formula & symmetry & functional & bulk elastic modulus [GPa] \\
\hline
TaNb5W4Co2 & I4mm & PET-OMat-S (machine-learned potential) & 214 \\
TiFe2B4 & Immm & MACE-MPA-0 (machine-learned potential) & 260 \\
ZrCo5 & F-43m & LDA & 226 \\
In4PAsSb2 & I-42m & PET-OMat-S (machine-learned potential) & 44 \\
Sc6ZrSnO2 & Cm & PBEsol & 90 \\
LiAlSe2 & I-42d & PBEsol & 39 \\
NiAu6In2 & C2/m & SevenNet-l3i5 (machine-learned potential) & 110 \\
SrGeF & R-3m & PET-MAD-S 1.6 (machine-learned potential) & 60 \\
CoPd2PtNi4 & P4/mmm & PBEsol & 226 \\
FeZn6 & Fm-3m & PBEsol & 109 \\
MoCr4Al & F-43m & PBEsol & 242 \\
BaHfTa2O8 & P-3m1 & r2SCAN & 66 \\